- In-Sb bond-breaking step in wet etching of InSb (modeled by the InCl2(H2O)-SbH2 cluster) by liquid water, 3 extra explicit H2O, pure water, hydrolysis reaction: r2SCAN-D4/SMD//B3LYP-D4 (remark: this method missed its lab check; the metal has fewer neighbors than in many solids, so may react far more easily than its film; the metal may hold too few waters; ωB97M-V's barriers on metals are below measured ones) Gibbs free energy of activation ΔG‡ at 25 °C for the greatest climb from the reactants or any previously reached minimum 111.8 kJ mol⁻¹, base-10 logarithm of the per-bond Eyring rate (s⁻¹) in neat water at 25 °C -6.8
- gaseous CoI(CO)3⁺, doublet, cation of: tricarbonyliodocobalt: ωB97X-D3(BJ) (remark: a ground state's spin is unsure) largest ∠C–Co–I 180 degrees
- gaseous SiCl3OCH3: ωB97X-D3(BJ) μ 2.01 D
- tantalum arsenide (TaAs) [I41md], free-standing (100) nanofilm (thickness 0.52 nm), 3-atomic-layer-thick film: PBEsol on rescaled r2SCAN geometries Fermi-level DOS per atom 0.634 states/(eV atom)